Computed values

compound & symmetry & system & theory & remark & result \\
\hline
Y2O3 with an amorphous structure & - & one N2 molecule, most stable site in a single supercell, center 2.06 Å from the nearest unperturbed host atom, shortest guest–host distance d(N–O) = 2.49 Å & rev-vdW-DF2 on r2SCAN+rVV10 geometries & not checked against measurements; a learned potential made the glass; bonds of the glass change & solution energy (relative to the free gas, negative if bound) 1.07 eV \\
cubic ruthenium monosilicide (RuSi) & Pm-3m & Os substituting for Si & optB86b-vdW on r2SCAN geometries & not checked against measurements; may not be converged with the cell's size & solution energy of Os relative to bulk Os and bulk Si 3.97 eV \\
hexagonal AlTa2C & P63/mmc & Zr substituting for Al & r2SCAN & not checked against measurements & solution energy of Zr relative to bulk Zr and bulk Al 0.82 eV \\
cubic niobium carbide (NbC) & Fm-3m & Cd substituting for Nb & optB86b-vdW on r2SCAN geometries & not checked against measurements & solution energy of Cd relative to bulk Cd and bulk Nb 5.47 eV \\